formula & symmetry & method & result \\
\hline
Pd4Ga3Al & R3 & r²SCAN & bulk modulus 154 GPa \\
orthorhombic BaGa2Te4 & Cccm & HSE & calculated least direct gap 1.34 eV; calculated band gap with spin-orbit coupling 0.94 eV; calculated least direct gap with spin-orbit coupling 1.26 eV \\
Ba2CuZnO4 & P4/mmm & r²SCAN & formation energy -1.98 eV/atom \\
monoclinic CrO6SnY & Cc & r2SCAN+U & field gradient Vzz (Sn) -9.46 ×10²¹ V/m²; field gradient's asymmetry (Sn) 0.56 \\
triclinic AuBiGd2O6 & P-1 & r²SCAN & energy above hull 35 meV/atom; cohesive energy 5.33 eV/atom; density 9.39 g/cm³; formation energy with spin-orbit coupling -2.213 eV/atom \\
FrAsSe3 & P21 & r2SCAN+rVV10 shifted to the HSE06 gap & refractive index at long wavelengths 2.47; electronic permittivity 6.08; refractive index at 589 nm 2.93; birefringence at long wavelengths 0.325; birefringence at 589 nm 0.686; onset of direct absorption at 1 per μm 2.16 eV \\
tetragonal Si3Zr5 & I4/mcm & r²SCAN & mean Bader charge (Zr) 1.09 e; mean Bader charge (Si) -1.82 e \\
BaAg2GeSe3S & P1 & r2SCAN+rVV10 shifted to the HSE06 gap & calculated onset above band gap 1.28 eV; onset of direct absorption at 10 per μm 3.05 eV; direct absorption at 589 nm 0.49 per μm; efficiency of an ideal solar cell 0.5 μm thick by direct absorption 10.8 % \\
cubic MgPt4Sr & F-43m & r²SCAN & permittivity at 633 nm (ε1) -6.5; permittivity at 633 nm (ε2) 16 \\
orthorhombic AgZn14Zr & Amm2 & r²SCAN & mean Bader charge (Zr) 1.30 e; mean Bader charge (Ag) -0.43 e; mean Bader charge (Zn) -0.06 e \\
Rh3Zn3Ga & Cmmm & r²SCAN & resistivity times mean free path along worst axis 16.0 ×10⁻¹⁶ Ω m² \\
cubic Cu3O4Sr & Pm-3n & r²SCAN & energy above hull 69 meV/atom; cohesive energy 4.39 eV/atom; density 6.24 g/cm³ \\
Ca2P2Se6 & R-3 & r2SCAN+rVV10 & electron mass (in the ab plane) 0.62 m_e; electron mass (along c) 16 m_e \\
rhombohedral Cl8Na6Ti & R-3m & r2SCAN+U & effective density of valence states at 300 K 9.1e+20 per cm³; distance to the next valence band of its spin 0.00 eV \\
monoclinic MnNa2S6V2 & C2/m & r²SCAN & mean Bader charge (Na) 0.86 e; mean Bader charge (Mn) 1.36 e; mean Bader charge (V) 1.55 e; mean Bader charge (S) -1.03 e \\
tetragonal In4Pd3Rh & P4/mmm & r²SCAN & resistivity times mean free path along worst axis 12.9 ×10⁻¹⁶ Ω m² \\